r2SCAN+rVV10 run on amorphous Ge45Sb11Se29Te15 (remark: a learned potential made the glass) finished: vibrational specific heat (harmonic, T = 500 K) = 0.279 J/g·K, vibrational specific heat (harmonic, T = 600 K) = 0.280 J/g·K
r2SCAN+rVV10 run on glassy La2O3-ZrO2 (molar ratio 49.3:50.7) (remark: a learned potential made the glass) finished: vibrational specific heat (harmonic, T = 500 K) = 0.413 J/g·K, vibrational specific heat (harmonic, T = 600 K) = 0.422 J/g·K
r2SCAN+rVV10 run on amorphous In46Al35Sn11Zn8 oxide (remark: a learned potential made the glass) finished: vibrational specific heat (harmonic, T = 100 K) = 0.180 J/g·K, vibrational specific heat (harmonic, T = 150 K) = 0.270 J/g·K, vibrational specific heat (harmonic, T = 200 K) = 0.344 J/g·K, vibrational specific heat (harmonic, T = 250 K) = 0.400 J/g·K, vibrational specific heat (harmonic, T = 300 K) = 0.442 J/g·K, vibrational specific heat (harmonic, T = 400 K) = 0.496 J/g·K
r2SCAN+rVV10 run on glassy SiO2-Al2O3-La2O3-B2O3 (molar ratio 70.1:14.9:11.7:3.2) (remark: a learned potential made the glass) finished: vibrational specific heat (harmonic, T = 100 K) = 0.229 J/g·K, vibrational specific heat (harmonic, T = 150 K) = 0.345 J/g·K, vibrational specific heat (harmonic, T = 200 K) = 0.441 J/g·K, vibrational specific heat (harmonic, T = 250 K) = 0.520 J/g·K, vibrational specific heat (harmonic, T = 300 K) = 0.585 J/g·K, vibrational specific heat (harmonic, T = 400 K) = 0.681 J/g·K
r2SCAN+rVV10 run on amorphous Hf68Si21La11 oxide (remark: a learned potential made the glass) finished: vibrational specific heat (harmonic, T = 500 K) = 0.370 J/g·K, vibrational specific heat (harmonic, T = 600 K) = 0.384 J/g·K
DFT (r2SCAN) run on melt-quenched amorphous Fe77B12Zr11 (remark: a learned potential made the glass) finished: vibrational specific heat (harmonic, T = 500 K) = 0.440 J/g·K, vibrational specific heat (harmonic, T = 600 K) = 0.445 J/g·K
r2SCAN+rVV10 run on amorphous Al80Mg14Ta6 oxide (remark: a learned potential made the glass) finished: vibrational specific heat (harmonic, T = 500 K) = 0.878 J/g·K, vibrational specific heat (harmonic, T = 600 K) = 0.923 J/g·K
r2SCAN+rVV10 run on glassy In0.6Zn0.4O1.3 (remark: a learned potential made the glass) finished: vibrational specific heat (harmonic, T = 500 K) = 0.454 J/g·K, vibrational specific heat (harmonic, T = 600 K) = 0.466 J/g·K